Calculated properties

According to DFT (r2SCAN), RhRuY3 (P21/c) has an avg. Bader charge (Y) of 1.44 e, an avg. Bader charge (Ru) of -2.15 e and an avg. Bader charge (Rh) of -2.16 e.